First-principles data

* Tl2PdPtF6 [Fm-3m]: DFT-PBE largest atomic moment 0.56 μB, magnetisation 0.00 T, size of the spin polarisation at Fermi level 80 %
* Fe3AlO6 [Pna2_1]: DFT-HSE06 largest atomic moment 3.91 μB, magnetisation 0.00 T, lead of parallel spins over the best other order -200 meV per magnetic atom
* CrVO(PO4) [C2/c]: r2SCAN+U largest atomic moment 2.36 μB, magnetisation 0.00 T, lead of parallel spins over the best other order -175 meV per magnetic atom
* KSrTiOsO6 [Fddd]: r2SCAN+U largest atomic moment 1.16 μB, magnetisation 0.00 T, lead of parallel spins over the best other order -195 meV per magnetic atom
* ReO3-type FeF3 [Pm-3m]: r2SCAN+U largest atomic moment 4.08 μB, magnetisation 0.00 T, lead of parallel spins over the best other order -175.4 meV per magnetic atom; vs experiment: FeF3 (R-3c): saturation magnetisation = 0.00402 T (300 K, weak ferromagnetic moment); FeF3 (pyrochlore, Fd-3m): ordered moment = 3.32 μB (for Fe, neutron diffraction)
* MnRu2Te [Fm-3m]: DFT-r2SCAN largest atomic moment 3.89 μB, magnetisation 0.94 T, size of the spin polarisation at Fermi level 89 %, lead of parallel spins over the best other order 174 meV per magnetic atom
* TlSr2RuO6 [C2/m]: DFT-r2SCAN largest atomic moment 1.59 μB, magnetisation 0.00 T, lead of parallel spins over the best other order -12 meV per magnetic atom
* MgMn2SeF4 [P-4m2]: r2SCAN+U largest atomic moment 4.14 μB, magnetisation 0.00 T, lead of parallel spins over the best other order -47 meV per magnetic atom
* LiCrPO4 [Pnma]: r2SCAN+U largest atomic moment 3.13 μB, magnetisation 0.00 T, lead of parallel spins over the best other order -5 meV per magnetic atom
* Sr2FeRuO6 [I4/mmm]: DFT-r2SCAN largest atomic moment 3.74 μB, magnetisation 0.00 T, lead of parallel spins over the best other order -106 meV per magnetic atom
* NaNi2FeO6 [Cmcm]: DFT-r2SCAN largest atomic moment 1.62 μB, magnetisation 0.10 T, size of the spin polarisation at Fermi level 100 %, lead of parallel spins over the best other order 41 meV per magnetic atom
* LaGdRh2Sn4 [Amm2]: DFT-r2SCAN largest atomic moment 7.16 μB, magnetisation 0.00 T, size of the spin polarisation at Fermi level 0.0 %, lead of parallel spins over the best other order -7 meV per magnetic atom